Relaxed structures from a DFT study of Ni(dmap)2 adsorbed on Ni/Si-terminated NiSi(111) precovered with 1.3 dmap per nm²

They can include metastable forms and reference structures, such as a clean host or a free molecule. Learned potentials proposed many of the starting structures, and made any amorphous part.

A slab (C20H48N4Ni57O4Si64), relaxed in rev-vdW-DF2 with the first 68 atoms held:
197
Lattice="12.7812 0 0 -2.3901 12.0786 0 0 0 30" pbc="T T F"
Si 12.391 1.375 6
Si 5.402 4.395 6
Si 11.195 7.415 6
Si 4.207 10.434 6
Ni 7.761 0.351 6.214
Ni 0.773 3.371 6.214
Ni 6.566 6.391 6.214
Ni -0.422 9.41 6.214
Si 2.795 2.331 6.349
Si 8.588 5.351 6.349
Si 1.6 8.37 6.349
Si 7.393 11.39 6.349
Si 8.068 2.721 6.425
Si 1.08 5.741 6.425
Si 6.873 8.76 6.425
Si -0.115 11.78 6.425
Ni 10.09 1.681 6.56
Ni 3.102 4.701 6.56
Ni 8.895 7.721 6.56
Ni 1.907 10.74 6.56
Si 5.46 0.657 6.774
Si 11.253 3.677 6.774
Si 4.265 6.697 6.774
Si 10.058 9.716 6.774
Ni 4.741 2.824 7.511
Ni 10.534 5.844 7.511
Ni 3.546 8.863 7.511
Ni 9.339 11.883 7.511
Ni 1.213 1.257 7.78
Ni 7.007 4.277 7.78
Ni 0.018 7.296 7.78
Ni 5.811 10.316 7.78
Si 7.483 0.404 8.517
Si 0.494 3.424 8.517
Si 6.288 6.443 8.517
Si -0.701 9.463 8.517
Ni 8.646 2.4 8.731
Ni 1.658 5.42 8.731
Ni 7.451 8.439 8.731
Ni 0.463 11.459 8.731
Si 10.668 1.36 8.866
Si 3.16 1.75 8.942
Si 3.68 4.379 8.866
Si 8.953 4.77 8.942
Si 9.473 7.399 8.866
Si 1.965 7.789 8.942
Si 2.485 10.419 8.866
Si 7.758 10.809 8.942
Ni 5.182 0.71 9.077
Ni 10.975 3.73 9.077
Ni 3.987 6.749 9.077
Ni 9.78 9.769 9.077
Si 6.345 2.706 9.291
Si -0.643 5.725 9.291
Si 5.15 8.745 9.291
Si -1.838 11.765 9.291
Ni -0.167 1.853 10.028
Ni 5.627 4.873 10.028
Ni -1.362 7.892 10.028
Ni 4.432 10.912 10.028
Ni 9.087 0.286 10.296
Ni 2.099 3.305 10.296
Ni 7.892 6.325 10.296
Ni 0.903 9.345 10.296
Si 8.368 2.453 11.033
Si 1.38 5.472 11.033
Si 7.173 8.492 11.033
Si 0.185 11.512 11.033
Ni 2.54 7.465 11.244
Ni 8.303 10.518 11.196
Ni 3.737 1.433 11.262
Ni 9.49 4.467 11.281
Si 5.747 0.345 11.437
Si 11.511 3.383 11.422
Si 4.036 3.801 11.443
Si 4.566 6.41 11.415
Si 10.299 9.44 11.4
Si 2.841 9.834 11.448
Si 11.009 0.783 11.484
Ni 6.018 2.704 11.498
Si 9.811 6.849 11.468
Ni -2.147 11.802 11.537
Ni -0.945 5.757 11.568
Ni 4.875 8.777 11.591
Si 1.452 1.699 11.741
Si 0.25 7.751 11.778
Si 6.06 10.771 11.795
Si 7.188 4.734 11.866
Ni 0.702 3.885 12.549
Ni -0.504 9.931 12.514
Ni 6.5 6.924 12.626
Ni 7.649 0.848 12.676
Ni 2.933 5.31 12.826
Ni 9.914 2.319 12.877
Ni 8.692 8.461 12.869
Ni 1.791 11.364 12.876
Si 9.19 4.408 13.646
Si 2.184 7.328 13.648
Ni 11.518 0.467 13.693
Si 3.383 1.327 13.659
Si 6.619 2.567 13.697
Ni 4.514 3.41 13.666
Ni 10.317 6.481 13.653
Ni 3.312 9.438 13.658
Si -1.729 11.413 13.835
Ni 1.049 1.591 13.895
Si -0.533 5.347 13.909
Si 4.859 5.796 13.946
Si 10.682 8.847 13.925
Si 11.894 2.824 13.971
Ni -0.164 7.627 13.975
Si 5.195 8.294 13.962
Ni 5.749 10.519 14.01
Si 3.772 11.703 14.112
Si 2.282 3.559 14.249
Ni 6.89 4.756 14.167
Si 1.104 9.522 14.181
Si 9.309 0.449 14.292
Si 8.161 6.736 14.292
Si 8.342 10.396 14.342
O 5.98 0.285 15.66
O 1.741 3.836 15.808
O 7.955 7.153 15.899
O 8.51 10.132 16.037
H 11.775 0.556 16.126
H 10.198 2.296 16.166
H 3.714 9.831 16.188
H 7.524 2.513 16.322
H 1.184 11.012 16.332
Ni 6.414 11.675 16.251
H 5.772 2.779 16.396
H 9.017 4.533 16.404
H -1.426 11.074 16.424
N 6.921 4.548 16.488
H 3.091 5.264 16.472
H 0.508 5.752 16.526
H 5.742 8.745 16.486
H 10.513 6.554 16.608
H 3.6 0.673 16.715
H -1.818 9.365 16.688
C 6.737 3.12 16.793
H 4.885 4.851 16.786
H 5.849 6.343 16.828
C 2.284 4.62 16.872
C 3.149 11.791 16.892
C 8.221 4.984 17.022
H 0.04 7.893 16.997
C 1.626 11.773 16.998
C 11.541 0.158 17.127
C 5.826 5.289 17.126
C 8.396 6.498 17.083
C -1.998 10.381 17.062
C 3.749 10.404 17.128
C 9.287 10.72 17.081
C 10.16 2.109 17.247
C 1.186 5.572 17.377
C 9.839 6.83 17.435
N 10.201 0.655 17.522
H 3.586 2.998 17.482
C 5.72 9.072 17.533
H 9.945 7.902 17.63
N 5.155 10.436 17.614
H 5.922 0.404 17.667
H 9.231 2.518 17.655
H 11.019 2.618 17.731
H 12.297 0.576 17.827
N 1.68 6.876 17.813
H 6.761 2.959 17.894
C 2.803 3.637 17.917
H 7.745 6.89 17.888
H 6.755 9.082 17.901
H 3.132 9.851 17.866
C 0.575 7.811 17.955
H 8.863 10.279 18.006
H 1.322 11.544 18.032
H 8.341 4.608 18.062
H 5.116 8.362 18.135
H -1.594 10.458 18.085
H 1.972 2.986 18.233
H 0.585 5.074 18.18
H 5.882 5.205 18.233
H 0.961 8.808 18.216
H 10.146 6.281 18.34
H -0.15 7.502 18.746
H 3.21 4.138 18.806
H 3.404 6.256 18.86
C 10.09 0.523 18.989
C 2.474 6.818 19.027
C 5.103 10.794 19.046
H 4.777 11.834 19.181
H 9.108 0.875 19.325
H 2.75 7.838 19.33
H 7.841 11.56 19.295
H 10.873 1.136 19.479
H 6.087 10.664 19.502
H 4.39 10.131 19.576
H 1.926 6.344 19.877

A slab (C20H48N4Ni57O4Si64), relaxed in rev-vdW-DF2 with the first 68 atoms held:
197
Lattice="12.7812 0 0 -2.3901 12.0786 0 0 0 30" pbc="T T F"
Si 12.391 1.375 6
Si 5.402 4.395 6
Si 11.195 7.415 6
Si 4.207 10.434 6
Ni 7.761 0.351 6.214
Ni 0.773 3.371 6.214
Ni 6.566 6.391 6.214
Ni -0.422 9.41 6.214
Si 2.795 2.331 6.349
Si 8.588 5.351 6.349
Si 1.6 8.37 6.349
Si 7.393 11.39 6.349
Si 8.068 2.721 6.425
Si 1.08 5.741 6.425
Si 6.873 8.76 6.425
Si -0.115 11.78 6.425
Ni 10.09 1.681 6.56
Ni 3.102 4.701 6.56
Ni 8.895 7.721 6.56
Ni 1.907 10.74 6.56
Si 5.46 0.657 6.774
Si 11.253 3.677 6.774
Si 4.265 6.697 6.774
Si 10.058 9.716 6.774
Ni 4.741 2.824 7.511
Ni 10.534 5.844 7.511
Ni 3.546 8.863 7.511
Ni 9.339 11.883 7.511
Ni 1.213 1.257 7.78
Ni 7.007 4.277 7.78
Ni 0.018 7.296 7.78
Ni 5.811 10.316 7.78
Si 7.483 0.404 8.517
Si 0.494 3.424 8.517
Si 6.288 6.443 8.517
Si -0.701 9.463 8.517
Ni 8.646 2.4 8.731
Ni 1.658 5.42 8.731
Ni 7.451 8.439 8.731
Ni 0.463 11.459 8.731
Si 10.668 1.36 8.866
Si 3.16 1.75 8.942
Si 3.68 4.379 8.866
Si 8.953 4.77 8.942
Si 9.473 7.399 8.866
Si 1.965 7.789 8.942
Si 2.485 10.419 8.866
Si 7.758 10.809 8.942
Ni 5.182 0.71 9.077
Ni 10.975 3.73 9.077
Ni 3.987 6.749 9.077
Ni 9.78 9.769 9.077
Si 6.345 2.706 9.291
Si -0.643 5.725 9.291
Si 5.15 8.745 9.291
Si -1.838 11.765 9.291
Ni -0.167 1.853 10.028
Ni 5.627 4.873 10.028
Ni -1.362 7.892 10.028
Ni 4.432 10.912 10.028
Ni 9.087 0.286 10.296
Ni 2.099 3.305 10.296
Ni 7.892 6.325 10.296
Ni 0.903 9.345 10.296
Si 8.368 2.453 11.033
Si 1.38 5.472 11.033
Si 7.173 8.492 11.033
Si 0.185 11.512 11.033
Ni 9.537 4.462 11.245
Ni 2.538 7.465 11.225
Ni 3.729 1.443 11.283
Ni 8.299 10.497 11.273
Si 5.737 0.372 11.403
Si 11.55 3.383 11.439
Si 4.542 6.385 11.429
Si 10.328 9.437 11.398
Si 2.834 9.839 11.45
Si 11.011 0.794 11.471
Si 4.042 3.793 11.464
Si 9.831 6.834 11.458
Ni 6.057 2.75 11.553
Ni -0.929 5.761 11.583
Ni 4.853 8.76 11.552
Ni -2.148 11.807 11.555
Si 7.253 4.726 11.71
Si 1.436 1.721 11.762
Si 0.249 7.764 11.776
Si 5.999 10.788 11.909
Ni 7.632 0.939 12.563
Ni 0.703 3.907 12.625
Ni 6.491 6.911 12.553
Ni -0.527 9.945 12.571
Ni 2.943 5.311 12.839
Ni 9.912 2.327 12.861
Ni 8.77 8.39 12.869
Ni 1.761 11.364 12.862
Si 9.168 4.397 13.613
Si 2.17 7.351 13.605
Ni 11.449 0.453 13.735
Si 3.402 1.351 13.66
Ni 4.541 3.416 13.699
Ni 10.295 6.489 13.671
Ni 3.3 9.45 13.657
Si 8.048 10.417 13.656
Ni 6.816 4.642 13.841
Si -1.748 11.45 13.832
Ni 1.033 1.618 13.932
Si 5.149 8.229 13.881
Si 11.862 2.828 13.999
Si -0.558 5.378 13.954
Si 4.867 5.773 14.034
Ni -0.173 7.64 13.951
Si 3.787 11.792 13.963
Si 6.518 2.372 14.05
Si 10.668 8.852 14.139
Si 9.198 0.494 14.189
Si 8.073 6.592 14.214
Si 1.094 9.535 14.228
Ni 5.699 10.455 14.189
Si 2.329 3.569 14.31
O 7.047 2.055 15.713
O 2.235 3.929 15.942
O 7.833 6.85 15.864
Ni 7.663 0.246 15.976
H 1.996 11.792 15.978
H 7.558 4.025 16.07
H 9.52 2.81 16.246
H 2.281 6.19 16.244
H 9.843 6.649 16.283
H 8.422 9.174 16.267
H 3.313 9.965 16.297
O 5.873 10.597 16.344
H 1.202 1.517 16.425
N 10.519 9.097 16.434
H 9.857 11.107 16.383
H 10.716 0.958 16.487
H 0.233 3.857 16.499
H -1.15 10.896 16.492
H 4.916 7.942 16.589
C 7.453 3.085 16.653
C 8.943 7.114 16.73
H -1.133 7.297 16.742
C 10.659 10.509 16.834
C 1.233 3.628 16.922
C 9.174 8.632 16.866
H -0.223 8.806 16.857
C 8.861 2.723 17.127
H 1.913 7.682 17.145
C -1.184 8.332 17.099
C 2.019 11.996 17.056
H 4.248 0.996 17.203
H 5.469 3.729 17.155
C 2.183 6.621 17.246
C 1.31 2.158 17.318
H 6.508 8.278 17.276
C 3.646 10.207 17.322
C 5.438 8.461 17.408
C 5.149 9.954 17.396
C 10.352 0.846 17.519
H 1.179 11.443 17.536
N 8.98 1.347 17.638
N 3.31 11.607 17.623
C 6.338 3.286 17.667
H 3.176 6.554 17.749
H 2.282 1.94 17.786
H 7.971 11.854 17.775
H 9.22 3.455 17.881
H 9.04 8.94 17.923
H 10.608 10.592 17.938
H 0.508 1.9 18.027
H 8.477 5.398 17.958
N 1.151 5.923 18.007
H 3.107 9.523 18.015
H 6.02 2.333 18.105
C 8.672 6.468 18.082
H 11.039 1.39 18.201
C 1.446 4.501 18.158
H -1.343 8.346 18.194
H 5.111 8.014 18.362
H 5.529 10.383 18.351
H 6.65 3.969 18.473
H 2.494 4.344 18.519
H 7.796 6.925 18.566
H 9.543 6.591 18.745
H 0.773 4.108 18.939
C 8.595 1.269 19.05
C 3.245 11.789 19.075
H 7.569 1.612 19.198
H 0.789 7.614 19.197
H 5.438 0.763 19.324
C 1.004 6.542 19.316
H 8.68 0.23 19.394
H 2.421 11.179 19.506
H 4.181 11.48 19.553
H 9.27 1.897 19.672
H 0.173 6.078 19.867
H 1.928 6.452 19.937

A slab (C20H48N4Ni57O4Si64), relaxed in rev-vdW-DF2 with the first 68 atoms held:
197
Lattice="12.7812 0 0 -2.3901 12.0786 0 0 0 30" pbc="T T F"
Si 12.391 1.375 6
Si 5.402 4.395 6
Si 11.195 7.415 6
Si 4.207 10.434 6
Ni 7.761 0.351 6.214
Ni 0.773 3.371 6.214
Ni 6.566 6.391 6.214
Ni -0.422 9.41 6.214
Si 2.795 2.331 6.349
Si 8.588 5.351 6.349
Si 1.6 8.37 6.349
Si 7.393 11.39 6.349
Si 8.068 2.721 6.425
Si 1.08 5.741 6.425
Si 6.873 8.76 6.425
Si -0.115 11.78 6.425
Ni 10.09 1.681 6.56
Ni 3.102 4.701 6.56
Ni 8.895 7.721 6.56
Ni 1.907 10.74 6.56
Si 5.46 0.657 6.774
Si 11.253 3.677 6.774
Si 4.265 6.697 6.774
Si 10.058 9.716 6.774
Ni 4.741 2.824 7.511
Ni 10.534 5.844 7.511
Ni 3.546 8.863 7.511
Ni 9.339 11.883 7.511
Ni 1.213 1.257 7.78
Ni 7.007 4.277 7.78
Ni 0.018 7.296 7.78
Ni 5.811 10.316 7.78
Si 7.483 0.404 8.517
Si 0.494 3.424 8.517
Si 6.288 6.443 8.517
Si -0.701 9.463 8.517
Ni 8.646 2.4 8.731
Ni 1.658 5.42 8.731
Ni 7.451 8.439 8.731
Ni 0.463 11.459 8.731
Si 10.668 1.36 8.866
Si 3.16 1.75 8.942
Si 3.68 4.379 8.866
Si 8.953 4.77 8.942
Si 9.473 7.399 8.866
Si 1.965 7.789 8.942
Si 2.485 10.419 8.866
Si 7.758 10.809 8.942
Ni 5.182 0.71 9.077
Ni 10.975 3.73 9.077
Ni 3.987 6.749 9.077
Ni 9.78 9.769 9.077
Si 6.345 2.706 9.291
Si -0.643 5.725 9.291
Si 5.15 8.745 9.291
Si -1.838 11.765 9.291
Ni -0.167 1.853 10.028
Ni 5.627 4.873 10.028
Ni -1.362 7.892 10.028
Ni 4.432 10.912 10.028
Ni 9.087 0.286 10.296
Ni 2.099 3.305 10.296
Ni 7.892 6.325 10.296
Ni 0.903 9.345 10.296
Si 8.368 2.453 11.033
Si 1.38 5.472 11.033
Si 7.173 8.492 11.033
Si 0.185 11.512 11.033
Ni 3.721 1.423 11.22
Ni 8.339 10.476 11.192
Ni 9.515 4.469 11.269
Ni 2.547 7.497 11.261
Si 5.747 0.384 11.414
Si 11.528 3.378 11.415
Si 4.577 6.414 11.424
Si 9.826 6.841 11.442
Si 10.365 9.438 11.431
Si 2.843 9.87 11.417
Si 11.014 0.763 11.519
Ni 6.045 2.733 11.548
Si 4.03 3.791 11.491
Ni -2.133 11.789 11.543
Ni -0.936 5.761 11.579
Ni 4.873 8.792 11.568
Si 1.429 1.731 11.806
Si 7.217 4.739 11.771
Si 0.251 7.757 11.755
Si 6.059 10.794 11.774
Ni 0.702 3.924 12.546
Ni 6.514 6.956 12.599
Ni 7.618 0.893 12.699
Ni 2.959 5.363 12.844
Ni -0.565 9.977 12.784
Ni 1.771 11.407 12.848
Ni 9.918 2.322 12.871
Ni 8.765 8.381 12.864
Si 3.444 1.405 13.607
Si 9.159 4.376 13.643
Si 2.175 7.389 13.632
Ni 3.328 9.459 13.59
Si 8.041 10.466 13.56
Ni 4.578 3.504 13.723
Ni 10.32 6.455 13.653
Ni 11.535 0.498 13.765
Si -1.566 11.697 13.83
Si 6.618 2.55 13.86
Si -0.528 5.372 13.947
Ni -0.132 7.629 13.929
Si 5.271 8.412 13.917
Ni 5.67 10.655 13.943
Ni 1.084 1.794 14.025
Si 11.868 2.878 14.003
Ni 6.845 4.763 13.969
Si 4.885 5.902 14.018
Si 10.658 8.741 14.076
Si 3.653 11.726 14.133
Si 2.366 3.618 14.245
Si 1.185 9.618 14.241
Si 9.303 0.494 14.317
Si 8.164 6.619 14.271
O 5.66 0.064 15.729
O 10.446 9.345 15.661
H 8.389 9.286 15.767
H 3.26 9.316 16.132
H 0.856 12.005 16.219
N 1.238 9.913 16.282
N 8.113 6.834 16.388
C 9.269 9.117 16.426
H -0.592 10.959 16.386
H 6.004 6.747 16.479
H 1.131 7.806 16.545
H 6.671 8.402 16.483
H 7.434 4.833 16.592
H 9.213 5.031 16.598
H 10.175 7.156 16.628
H -0.445 8.652 16.59
H 2.624 6.459 16.701
H 5.335 10.562 16.674
C 0.45 11.106 16.697
H 0.897 5.046 16.826
C 2.663 9.968 16.794
C 8.265 5.461 16.945
C 6.815 7.382 16.861
C 9.241 7.659 16.924
C 0.608 8.704 16.893
C 3.323 11.346 16.909
H 11.377 4.272 17.012
H 3.82 5.185 17.043
H 9.24 11.156 17.119
H 1.746 3.548 17.315
H 11.915 2.616 17.4
C 4.757 11.153 17.403
H 7.639 0.053 17.501
C 3.173 5.954 17.506
C 9.225 10.143 17.548
C 1.245 4.459 17.694
H 2.774 11.936 17.668
C 11.663 3.597 17.835
H 2.662 9.515 17.802
H 0.49 11.206 17.796
H 8.264 5.519 18.047
H 6.799 7.385 17.966
H 9.164 7.622 18.027
H 0.705 8.76 17.988
H 3.773 6.686 18.062
H 8.305 10.029 18.143
H 10.091 10.029 18.219
N 2.22 5.316 18.442
H 4.77 10.641 18.379
H 10.803 3.473 18.509
C 0.057 4.191 18.604
H 3.591 3.746 18.877
O -0.305 5.419 19.19
H -1.156 8.538 19.318
H 0.36 3.454 19.387
C 2.999 4.511 19.415
Ni 1.136 6.517 19.501
O 2.543 7.694 19.785
H 11.006 6.985 19.943
H 3.67 5.186 19.962
H 2.323 4.017 20.122
C -1.265 7.917 20.215
H 0.663 9.528 20.222
H 2.977 10.346 20.158
N 0.075 7.575 20.736
H 4.291 9.366 20.857
C 2.349 8.43 20.962
H 10.939 8.472 20.977
C 0.872 8.804 21.026
C 3.242 9.667 20.984
H -0.603 5.823 21.676
H 2.599 7.819 21.866
H 3.151 10.217 21.934
C -0.085 6.747 21.956
H 0.554 9.247 21.99
H 0.901 6.502 22.369
H -0.671 7.3 22.715

A slab (C20H48N4Ni57O4Si64), relaxed in rev-vdW-DF2 with the first 68 atoms held:
197
Lattice="12.7812 0 0 -2.3901 12.0786 0 0 0 30" pbc="T T F"
Si 12.391 1.375 6
Si 5.402 4.395 6
Si 11.195 7.415 6
Si 4.207 10.434 6
Ni 7.761 0.351 6.214
Ni 0.773 3.371 6.214
Ni 6.566 6.391 6.214
Ni -0.422 9.41 6.214
Si 2.795 2.331 6.349
Si 8.588 5.351 6.349
Si 1.6 8.37 6.349
Si 7.393 11.39 6.349
Si 8.068 2.721 6.425
Si 1.08 5.741 6.425
Si 6.873 8.76 6.425
Si -0.115 11.78 6.425
Ni 10.09 1.681 6.56
Ni 3.102 4.701 6.56
Ni 8.895 7.721 6.56
Ni 1.907 10.74 6.56
Si 5.46 0.657 6.774
Si 11.253 3.677 6.774
Si 4.265 6.697 6.774
Si 10.058 9.716 6.774
Ni 4.741 2.824 7.511
Ni 10.534 5.844 7.511
Ni 3.546 8.863 7.511
Ni 9.339 11.883 7.511
Ni 1.213 1.257 7.78
Ni 7.007 4.277 7.78
Ni 0.018 7.296 7.78
Ni 5.811 10.316 7.78
Si 7.483 0.404 8.517
Si 0.494 3.424 8.517
Si 6.288 6.443 8.517
Si -0.701 9.463 8.517
Ni 8.646 2.4 8.731
Ni 1.658 5.42 8.731
Ni 7.451 8.439 8.731
Ni 0.463 11.459 8.731
Si 10.668 1.36 8.866
Si 3.16 1.75 8.942
Si 3.68 4.379 8.866
Si 8.953 4.77 8.942
Si 9.473 7.399 8.866
Si 1.965 7.789 8.942
Si 2.485 10.419 8.866
Si 7.758 10.809 8.942
Ni 5.182 0.71 9.077
Ni 10.975 3.73 9.077
Ni 3.987 6.749 9.077
Ni 9.78 9.769 9.077
Si 6.345 2.706 9.291
Si -0.643 5.725 9.291
Si 5.15 8.745 9.291
Si -1.838 11.765 9.291
Ni -0.167 1.853 10.028
Ni 5.627 4.873 10.028
Ni -1.362 7.892 10.028
Ni 4.432 10.912 10.028
Ni 9.087 0.286 10.296
Ni 2.099 3.305 10.296
Ni 7.892 6.325 10.296
Ni 0.903 9.345 10.296
Si 8.368 2.453 11.033
Si 1.38 5.472 11.033
Si 7.173 8.492 11.033
Si 0.185 11.512 11.033
Ni 3.734 1.443 11.257
Ni 9.518 4.471 11.263
Ni 2.544 7.486 11.267
Ni 8.329 10.512 11.29
Si 5.756 0.372 11.427
Si 11.039 0.783 11.398
Si 11.556 3.424 11.402
Si 4.05 3.811 11.439
Si 4.575 6.418 11.427
Si 10.353 9.429 11.419
Si 9.849 6.813 11.454
Si 2.852 9.843 11.459
Ni 6.067 2.739 11.582
Ni -0.906 5.758 11.61
Ni 4.869 8.771 11.576
Ni -2.109 11.791 11.581
Si 0.254 7.761 11.745
Si 1.451 1.718 11.772
Si 7.22 4.752 11.778
Si 6.025 10.777 11.755
Ni 7.682 0.892 12.62
Ni -0.487 9.946 12.596
Ni 0.683 3.914 12.697
Ni 6.486 6.964 12.656
Ni 9.892 2.292 12.784
Ni 2.943 5.348 12.811
Ni 8.732 8.342 12.809
Ni 1.754 11.383 12.842
Ni 11.466 0.293 13.579
Ni 4.527 3.452 13.646
Si 9.158 4.358 13.649
Si 2.179 7.397 13.645
Si 3.4 1.357 13.651
Ni 10.308 6.441 13.676
Ni 3.313 9.485 13.681
Si 7.897 10.339 13.663
Si 11.818 2.547 13.795
Ni -0.165 7.692 13.903
Si 10.65 8.827 13.949
Ni 5.602 10.668 13.923
Ni 1.067 1.538 13.962
Si 6.464 2.369 13.967
Ni 6.833 4.641 13.959
Si -0.469 5.476 14.017
Si 4.872 5.829 13.954
Si -1.726 11.371 13.956
Si 3.676 11.873 13.994
Si 5.237 8.384 14.108
Si 9.299 0.564 14.268
Si 2.363 3.588 14.276
Si 8.108 6.621 14.291
Si 1.113 9.633 14.29
Ni 0.088 3.677 15.269
O 8.03 7.271 15.835
O 9.132 1.062 15.873
O 2.171 3.973 15.939
O 0.947 9.989 15.924
H 9.901 3.391 16.049
H -0.833 8.969 16.227
H 11.167 0.953 16.282
H 4.169 4.148 16.372
H 5.476 6.25 16.469
H 3.433 7.627 16.514
N 5.418 8.339 16.517
H 3.585 9.398 16.463
H 7.202 9.469 16.618
H 5.697 10.418 16.576
C 10.24 1.358 16.739
H 1.864 12.046 16.7
H 2.788 1.747 16.767
H 7.519 4.77 16.794
H 11.075 5.429 16.849
C -0.005 9.398 16.825
C 10.383 2.891 16.904
C 3.247 3.858 16.911
C 4.006 8.482 16.901
N 11.781 3.436 17.005
H 0.979 7.478 16.954
C 6.169 9.511 16.985
H -0.881 11.356 17.045
C 7.446 6.92 17.077
C 5.928 7.066 17.064
H 5.965 0.193 17.154
N 4.81 1.935 17.202
H 10.071 8.936 17.164
H 9.592 10.653 17.242
C 4.931 0.501 17.382
C 3.439 2.396 17.377
H -0.046 1.617 17.544
C 11.687 4.821 17.53
C 7.854 5.525 17.524
H -0.09 5.261 17.582
H 8.948 5.474 17.597
H 2.818 5.854 17.63
C 0.635 8.279 17.628
C -0.549 10.518 17.708
H 6.779 2.319 17.783
H 9.84 3.196 17.821
H 5.699 3.726 17.85
H 7.857 7.646 17.803
C -0.182 2.632 17.937
C 9.934 9.784 17.852
H 7.492 11.655 17.915
C 5.758 2.646 18.035
H 0.804 3.096 18.033
C 2.978 4.846 18.035
H 3.913 8.518 18.005
C 9.945 0.661 18.063
H 5.574 6.954 18.112
H 6.156 9.566 18.093
H 1.492 8.662 18.205
H -0.101 7.865 18.335
H 0.276 10.901 18.332
H 4.7 0.183 18.429
H 3.108 2.282 18.442
H 8.977 1.017 18.451
H 11.235 4.819 18.543
H 7.43 5.285 18.512
H 2.092 4.565 18.624
H 9.137 9.522 18.564
N -1.623 10.071 18.59
H 3.835 4.875 18.726
H 10.717 0.861 18.818
H 12.127 2.586 18.937
H 5.586 2.468 19.126
H -2.176 12.036 19.258
C -1.861 11.04 19.647
H -0.943 11.182 20.236
H 10.129 10.674 20.318
